## Nb8W2Mo intermetallic (space group C2/m)
MACE-MPA-0 (machine-learned potential) results
volume: 17.5 Å³ per atom

## InBi2SbTe6, (010) film, thickness ≈ 10 Å, indices referred to the ordered cell
PBEsol results
density of states within about 0.2 eV of the Fermi level: 0.588 states/eV per atom

## ZrTi2PdNi3P4 (space group Pm)
SevenNet-l3i5 (machine-learned potential) results
bulk modulus: 151 GPa

## InRbPo (001) (space group Cmcm), 8.3 Å slab
PBEsol results
electron affinity: 2.96 eV

## CuAl5 (space group P4/mmm), Si substituting for Al (site 1 of 3), 1 in 20
HSE06 results
remark: doubtful: it includes the strain energy of another functional's geometry
substitution energy: 0.58 eV

## Ca2MnRh3 intermetallic (space group R-3m), neutral Mn on the Rh site (MnRh), supercell of 36 atoms
HISS results
density of states within about 0.4 eV of the Fermi level: 0.331 states/eV per atom
spin polarisation near the Fermi level: 1.28 %
net spin moment of the cell: 4.525 μB
largest spin moment on one atom: 4.302 μB

## Sc2Ge2Se5 (space group Cm)
HSE06 results
lattice constant a: 12.41 Å
lattice constant b: 5.522 Å
lattice constant c: 8.797 Å
density: 4.879 g/cm³
mean distance to the nearest neighbour: 2.618 Å
β of the conventional cell: 134.7 °

## cesium calcium fluoride (Cs4CaF5) (space group I4/m)
PBEsol results
density of states within about 0.2 eV of the Fermi level: 0.154 states/eV per atom
shear modulus (Hill average): 8.18 GPa
Young's modulus (Hill average): 20.78 GPa
elastic constant C11: 24.16 GPa
elastic constant C12: 8.67 GPa
elastic constant C13: 8.05 GPa

## orthorhombic lanthanum indium oxide (space group Pnma)
rMS-RPBEl results
calculated widest gap near the Fermi level: 3.164 eV
calculated gap between filled and empty levels: 3.164 eV

## CoCuSn2 intermetallic (space group P-6m2), neutral Sn vacancy (VSn) (next to 6 Co), supercell of 32 atoms
r2SCAN results
mean outward shift of the defect site's first shell of neighbours: -0.026 Å
largest shift of a host atom: 0.066 Å

## Y8Ge3PS4 (space group R-3m)
LDA results
density of states within about 0.4 eV of the Fermi level: 0.231 states/eV per atom

## GaInNSb (space group Pmn2_1)
MACE-MPA-0 (machine-learned potential) results
volume: 21.8 Å³ per atom

## Sc2Cu2Zn3 (space group C2/m), (100) surface, 8.3 Å film
vdW-DF3-opt1 results
density of states within about 0.2 eV of the Fermi level: 0.806 states/eV per atom

## wurtz-stannite HgCu2SiS4, Ru atom occupying a Cu lattice site (RuCu), sublattice concentration 1/8
vdW-DF-cx results
calculated gap between filled and empty levels: 0.041 eV

## calcium cobalt platinum silicide (Ca2CoPt3Si4) (space group P-4m2)
r2SCAN results
lattice constant a: 4.111 Å
lattice constant c: 9.960 Å

## scandium hafnium nitride (ScHfN) (space group P3m1), neutral Hf vacancy (VHf), 27-atom supercell, elemental reference states
vdW-DF-cx results
remark: doubtful: it includes the strain energy of another functional's geometry
formation energy: 3.64 eV

## SrRhNiGa2 intermetallic (space group I-4m2)
OFR2 results
calculated band gap: 0.00 eV

## enargite-type Cu3SbS4, Ge atom occupying a Cu lattice site (GeCu) (site 2 of 2), sublattice concentration 1/12
r2SCAN results
density of states within about 0.4 eV of the Fermi level: 0.406 states/eV per atom

## Pd4MgAl3 intermetallic (space group Im-3m)
optB88-vdW results
density of states within about 0.4 eV of the Fermi level: 0.335 states/eV per atom

## lanthanum bismuth sulfide (La3Bi2S) (space group P-3m1), C atom occupying a S lattice site (CS), sublattice concentration 1/4
SOGGA results
density of states within about 0.4 eV of the Fermi level: 0.341 states/eV per atom

## BaCu2Al3 (space group Cmcm), Au substituting for Cu, 1 in 8
r2SCAN results
density of states within about 0.4 eV of the Fermi level: 0.260 states/eV per atom

## Li2TlCl3 (space group Immm), (010) surface, 5.1 Å film
HISS results
electron affinity: 2.17 eV

## H2HgNCl (space group Pmma), sheet, 2L
HSE06+D3 results
calculated smallest direct gap: 2.684 eV

## Ru3AuAl4 intermetallic (space group Pmmm), Si atom occupying an Al lattice site (SiAl) (next to 6 Al and 8 Ru), sublattice concentration 1/16
r2SCAN results
lattice constant a: 3.080 Å
lattice constant b: 4.188 Å
lattice constant c: 8.463 Å
mean distance from the doped site to its 14 nearest neighbours: 2.756 Å
change in volume per atom: -0.663 %